AgPt [Pmmn]; HSE06; D(E) averaged from about 0.2 eV below to about 0.2 eV above EF: 0.334 states/eV per atom; average electron speed at the Fermi level: 9.663 10⁵ m/s
In8P5Sb3 [Cm], neutral lithium at an interstitial site, 32-atom cell, chemical potentials of the pure elements; HSE06 (remark: doubtful: it includes the strain energy of another functional's geometry); E_form: -0.14 eV
Co3Rh2Ru2(11-20) slab [R3m], d_slab = 5.2 Å; r2SCAN (remark: doubtful); calculated bandgap: 0.00 eV
Pd5Rh(110) slab [P4/mmm], d_slab = 5.8 Å; r2SCAN; calculated bandgap: 0.00 eV
GaMnMg14 [P-6m2]; TASK; D(E) averaged from about 0.4 eV below to about 0.4 eV above EF: 0.327 states/eV per atom; spin polarization P close to the Fermi level: -17.01 %; largest atomic spin magnetic moment: 4.352 Bohr magnetons
GaF3 [R-3c], (10-10) surface, 4.3 Å film; HSE06 (remark: doubtful: the cells may differ in a second way, such as a distortion that only some of them made, so their differences needn't come from the stated change); calculated direct band gap: 7.152 eV [measured: bulk GaF3 (R-3c): band gap = 9.8 eV]
C15 NbCo2 [Fd-3m], Pb substituting for Nb, 1 in 8; PBEsol; substitution energy: 1.51 eV
BiIrSb [P-1]; ωB97X; calculated maximum gap around the Fermi energy: 4.590 eV; calculated electronic gap between occupied and empty levels: 4.590 eV
VInO4-V, aluminum replacing vanadium, sublattice concentration 1/4; r2SCAN; net magnetic moment of the simulation cell (spin only): 2 Bohr magnetons; largest atomic spin magnetic moment: 0.699 Bohr magnetons
CoFe7B4 [Amm2], neutral cobalt on the iron site (site 5 of 5), 36-atom cell, chemical potentials of the pure elements; PBEsol; E_form: 0.13 eV
Y2TeS [P6_3/mmc]; PBEsol; single-crystal elastic constant C33: 140.4 GPa; single-crystal elastic constant C44: 74.77 GPa; VRH Poisson's ratio: 0.262; vL (polycrystal): 5.020 km/s; transverse elastic wave velocity in the polycrystal: 2.852 km/s; Debye temperature derived from elastic moduli: 327.7 K
Co2Rh7(0001) slab [P-31m], d_slab = 12.8 Å; optB86b-vdW (remark: not the ground state; doubtful: it includes the strain energy of another functional's geometry); surface energy per unit area: 2.25 J/m^2
Zn2AgPd8 [Immm]; PET-OMat-S (machine-learned potential); GH: 38.02 GPa; polycrystalline Young's modulus (Hill): 104.3 GPa; VRH Poisson's ratio: 0.372; vL (polycrystal): 4.217 km/s; transverse elastic wave velocity in the polycrystal: 1.906 km/s; Debye temperature derived from elastic moduli: 255.4 K
HfScN2(110) slab [P4/mmm], d_slab = 11.2 Å; HSE06 (remark: doubtful); work function Φ: 1.71 eV
AuSrP(100) slab [Cmc2_1], d_slab = 12.0 Å; r2SCAN; conduction band minimum below the vacuum level: 3.48 eV
Ga2Al2P3As [P3m1], (11-20) surface, 5.8 Å film; HSE06; conduction band minimum below the vacuum level: 4.30 eV
TaZr3N2 [Cmcm]; HSE06; calculated bandgap: 0.00 eV
Ca, slab model of the (0001) surface, approx. thickness 13 Å, Sr instead of the outermost Ca; HSE06; work function Φ: 3.06 eV
Ni4AuIn [F-43m], neutral In vacancy, 24-atom cell; PBEsol (remark: not the ground state; doubtful); D(E) averaged from about 0.4 eV below to about 0.4 eV above EF: 1.211 states/eV per atom
Cs2KMoF6 [Fm-3m], neutral F vacancy, 30-atom cell, from the pure elements; HSE06 (remark: doubtful: it includes the strain energy of another functional's geometry); E_form: 5.69 eV
TaTi5C5 [P-1], neutral tantalum on the titanium site (site 2 of 3), cell size N_atoms = 33; SCAN+rVV10 (remark: doubtful: the average over energy may be far from the value at the Fermi level itself, and can even change the other way); D(E) averaged from about 0.4 eV below to about 0.4 eV above EF: 0.346 states/eV per atom
SnZrS2Se2 [Cm]; rev-vdW-DF2; D(E) averaged from about 0.2 eV below to about 0.2 eV above EF: 0.238 states/eV per atom
PtRhMnMg(110) slab [F-43m], d_slab = 6.5 Å; r2SCAN; net magnetic moment μ: 1.15 Bohr magnetons per atom
Zr2Hf5N2(010) slab [C2/m], d_slab = 4.4 Å; HSE06; calculated bandgap: 0.00 eV
Au2Ti(101) slab [I4/mmm], d_slab = 12.7 Å; r2SCAN+D3(BJ)-ATM; work function Φ: 4.89 eV
V5TaC6 [C2/m]; PET-OMAD-S (machine-learned potential); V/N: 9.1 Å3/atom
In3AlScYTe6 [C2]; r2SCAN; enthalpy of formation: -0.81 eV atom⁻¹
Mg2Cu4SiGeS6Se2 [Cm]; SCAN0; calculated bandgap: 3.02 eV
In4CuAu(101) slab [P4/mmm], d_slab = 7.4 Å; EV93; work function Φ: 3.42 eV
Rh3Ti2(001) slab [I4/mmm], d_slab = 7.5 Å; rev-vdW-DF2 (remark: doubtful: it includes the strain energy of another functional's geometry); surface energy per unit area: 1.93 J/m^2
double perovskite TaGaSr2O6 [Fm-3m], sulfur replacing oxygen, sublattice concentration 1/18; WC (remark: doubtful: it includes the strain energy of another functional's geometry); substitution energy: 4.48 eV
CsHSe, (100) film, about 10 Å thick (on the ordered crystal's own axes), with Tl for the outermost Cs; PBEsol+D3(BJ); conduction band minimum below the vacuum level: 2.43 eV